Calculated properties

Q: What does harmonic transition-state theory on r²SCAN+rVV10//rev-vdW-DF2 give for the elementary step *SiCl → *Cl + *Si on Rh(100) (remark: the same calculation in rev-vdW-DF2 missed its lab check on barriers)?
A: The 200 °C forward rate constant, log10(k/s⁻¹) is 3.9, the 300 °C forward rate constant, log10(k/s⁻¹) is 5.4, the 400 °C forward rate constant, log10(k/s⁻¹) is 6.4 and the log10 of the reverse rate coefficient in s⁻¹ per surface site at 300 °C, for unit coverages of the reacting species is 2.4.

Task: estimate the harmonic transition-state theory on rev-vdW-DF2 result for the reaction Ru(chd)(CO)* → Ru(chd)* + CO* on Ru(10-15) (chd: 1,3-cyclohexadiene) (remark: this method missed its lab check on barriers; an adsorbate's ring lies on the surface, and has nearly left its metal).
Answer: 200 °C forward rate constant, log10(k/s⁻¹) 12.1, 300 °C forward rate constant, log10(k/s⁻¹) 12.4 and 400 °C forward rate constant, log10(k/s⁻¹) 12.6